Simulation summary

Compound & System & Theory & Remark & Mean nearest-neighbour distance of hafnium [Å] & Shortest distance from Hf to an atom in its first coordination shell [Å] & Longest first-neighbour distance around the hafnium atom [Å] & off-centre displacement of hafnium [Å] & Average distance from the original host atom to its nearest neighbors before substitution [Å] \\
\hline
rutile GeO$_{2}$ (P42/mnm) containing 2.2×10²¹ cm⁻³ substitutional Hf on Ge sites (6.25% site fraction) & periodic array of neutral dopants, at the undoped r2SCAN lattice, site symmetry mmm & r²SCAN & not checked against measurements & 2.014 & 2.010 & 2.022 & 0.00 & 1.888 \\